Computed values

W$_2$TaN$_3$ (space group #38), -1.5% biaxial strain in the (100) plane (hexagonal {0001}); DFT-PBE; density of states within about 0.4 eV of the Fermi level: 0.422 states/eV per atom
AlB2-type TiB$_2$; DFT-PBE; density of states within about 0.4 eV of the Fermi level: 0.129 states/eV per atom
Zr$_8$C$_3$N$_5$ (space group #35), Nb$_{\mathrm{Zr}}$ center (site 2 of 4), with 12.5% niobium; DFT-PBEsol; density of states within about 0.4 eV of the Fermi level: 0.281 states/eV per atom
Ti$_2$NaO$_4$ (space group #227); DFT (r2SCAN); density of states within about 0.4 eV of the Fermi level: 0.321 states/eV per atom
Ti$_2$NbHf$_2$C$_5$ (space group #160), B$_{\mathrm{C}}$ center (site 2 of 5), with 20% boron; DFT (r2SCAN) (remark: doubtful); density of states within about 0.4 eV of the Fermi level: 0.258 states/eV per atom
Ti$_2$Zr$_3$Si$_3$ (space group #193); DFT-PBEsol; density of states within about 0.4 eV of the Fermi level: 0.606 states/eV per atom
Y$_{10}$GdLa (space group #8); DFT-PBEsol; density of states within about 0.4 eV of the Fermi level: 1.688 states/eV per atom; spin polarisation near the Fermi level: -4.61 %; largest spin moment on one atom: 7.240 μB; energy of mixing from GdY5 and LaY5 in the Amm2 structure: -0.919 meV/atom
FeRu$_2$V (space group #225), Ta$_{\mathrm{V}}$ center, with 12.5% tantalum; DFT-PBEsol; density of states within about 0.4 eV of the Fermi level: 0.940 states/eV per atom; spin polarisation near the Fermi level: -16.96 %; net spin moment of the cell: 33.61 μB; largest spin moment on one atom: 2.940 μB
Hf₂SSeTe₂ (space group No. 156), P-on-S substitution (P_S), 1/4 substitution; PBE+D3(BJ) (remark: doubtful: the average over energy may be far from the value at the Fermi level itself, and can even change the other way); density of states within about 0.4 eV of the Fermi level: 0.399 states/eV per atom
Hf4CN3 (space group Pm-3m); DFT-PBEsol; density of states within about 0.4 eV of the Fermi level: 0.261 states/eV per atom
Ga$_8$CuY$_2$ (space group #65), Ge$_{\mathrm{Ga}}$ center (site 2 of 3), 1 out of 24; DFT-PBE; density of states within about 0.4 eV of the Fermi level: 0.376 states/eV per atom
PtNiSi2 (space group P4mm), Au substituting for Pt, 25% Au; DFT (LDA); density of states within about 0.4 eV of the Fermi level: 0.331 states/eV per atom
AlMoTi$_2$ (space group #225), Al$_{\mathrm{Mo}}^{0}$ center, cell size N$_{atoms}$ = 32; DFT (LDA); density of states within about 0.4 eV of the Fermi level: 0.625 states/eV per atom
Nb4AsP3 (space group C2); DFT-PBEsol; density of states within about 0.4 eV of the Fermi level: 0.256 states/eV per atom
ZnAg3 (space group P63/mmc), Cu substituting for Zn, 25% Cu; r2SCAN+D3(BJ); density of states within about 0.4 eV of the Fermi level: 0.281 states/eV per atom
Cd$_2$Sn$_2$SSe$_3$ (space group #6); LDA+SOC; density of states within about 0.4 eV of the Fermi level: 0.150 states/eV per atom
Al$_2$Cu$_3$Pt$_5$ (space group #12); DFT-PBEsol; density of states within about 0.4 eV of the Fermi level: 0.495 states/eV per atom
RuIr (space group P4/mmm); DFT-PBE (remark: doubtful); density of states within about 0.4 eV of the Fermi level: 0.967 states/eV per atom; energy of mixing from Ir and Ru in the Fm-3m structure: -74.36 meV/atom
PbAl$_5$Ba$_5$ (space group #187); DFT (r2SCAN); density of states within about 0.4 eV of the Fermi level: 0.387 states/eV per atom
LiC6 (space group Cmmm); PBE+D3; density of states within about 0.4 eV of the Fermi level: 0.163 states/eV per atom
ReMoW$_2$Se$_8$ (space group #25), Cl$_{\mathrm{Se}}$ center (site 1 of 4), 1 out of 16; rev-vdW-DF2; density of states within about 0.4 eV of the Fermi level: 0.369 states/eV per atom
HfZrMo4 (space group F-43m); DFT (r2SCAN); density of states within about 0.4 eV of the Fermi level: 0.557 states/eV per atom
Ti$_2$SiGe (space group #12), with +2.4% equibiaxial strain parallel to (001) in the ordered crystal's frame; DFT-PBEsol; density of states within about 0.4 eV of the Fermi level: 0.620 states/eV per atom
AlGaNAs (space group #156); DFT-PBEsol; density of states within about 0.4 eV of the Fermi level: 0.087 states/eV per atom